HfCl (0001) surface in R-3m by DFT (r2SCAN) -> OOH adsorption energy (r2SCAN) 5.191 eV
CaPd<sub>2</sub>Au<sub>3</sub> in P6/mmm by DFT (r2SCAN) (remark: +2.04 eV and +2.34 eV on other faces) -> OOH adsorption energy (r2SCAN) 1.95 eV
kotulskite (PdTe) in P6<sub>3</sub>/mmc, (10-10) surface plane, slab: large by DFT (r2SCAN) -> OOH adsorption energy (r2SCAN) 4.33 eV
CaPd3Au2 in P6/mmm by DFT (r2SCAN) -> OOH adsorption energy (r2SCAN) 2.36 eV, r2SCAN adsorption energy difference (OH minus OOH) -3.39 eV
CuTe2 in Pa-3, (100) surface by DFT (r2SCAN) -> OOH adsorption energy (r2SCAN) 4.38 eV
Cu<sub>3</sub>NiO<sub>6</sub> (001) surface in P2/m, slab: large by DFT (r2SCAN) -> OOH adsorption energy (r2SCAN) 4.23 eV
2H-Ag (0001) surface, slab: large by DFT (r2SCAN) -> OOH adsorption energy (r2SCAN) 3.86 eV